Computed values

Task: estimate the r²SCAN + spin-orbit coupling result for Hf3Lu4O12 (P-1).
Answer: spin-orbit-induced spin splitting in the valence band 0.00 meV, VB spin-splitting coefficient α 0.00 eV Å, conduction-electron spin splitting 0.00 meV and conduction band spin splitting parameter αc 0.00 eV Å

Task: estimate the r²SCAN + spin-orbit coupling result for NpCdBiO6 (P-31c).
Answer: spin-orbit-induced spin splitting in the valence band 0.00 meV, VB spin-splitting coefficient α 0.00 eV Å, conduction-electron spin splitting 0.00 meV and conduction band spin splitting parameter αc 0.00 eV Å

Task: estimate the r²SCAN + spin-orbit coupling result for GaLiCs2P2 (Ibam).
Answer: spin-orbit-induced spin splitting in the valence band 0.00 meV, VB spin-splitting coefficient α 0.00 eV Å, conduction-electron spin splitting 0.00 meV and conduction band spin splitting parameter αc 0.00 eV Å

Q: What does r²SCAN + spin-orbit coupling give for CaB2F8 (C2/m)?
A: The spin-orbit-induced spin splitting in the valence band is 0.00 meV, the VB spin-splitting coefficient α is 0.00 eV Å, the conduction-electron spin splitting is 0.00 meV and the conduction band spin splitting parameter αc is 0.00 eV Å.

Q: What does r²SCAN + spin-orbit coupling give for Ag2La2As3 (C2/m)?
A: The spin-orbit-induced spin splitting in the valence band is 0.00 meV, the VB spin-splitting coefficient α is 0.00 eV Å, the conduction-electron spin splitting is 0.00 meV and the conduction band spin splitting parameter αc is 0.00 eV Å.

Task: estimate the r²SCAN + spin-orbit coupling result for HfMgO3 (R-3).
Answer: spin-orbit-induced spin splitting in the valence band 0.00 meV, VB spin-splitting coefficient α 0.00 eV Å, conduction-electron spin splitting 0.00 meV and conduction band spin splitting parameter αc 0.00 eV Å

Task: estimate the r²SCAN + spin-orbit coupling result for chopinite Mg3P2O8 (P21/c).
Answer: spin-orbit-induced spin splitting in the valence band 0.00 meV, VB spin-splitting coefficient α 0.00 eV Å, conduction-electron spin splitting 0.00 meV and conduction band spin splitting parameter αc 0.00 eV Å

Task: estimate the r²SCAN + spin-orbit coupling result for Rb2SnS3 (C2/m).
Answer: spin-orbit-induced spin splitting in the valence band 0.00 meV, VB spin-splitting coefficient α 0.00 eV Å, conduction-electron spin splitting 0.00 meV and conduction band spin splitting parameter αc 0.00 eV Å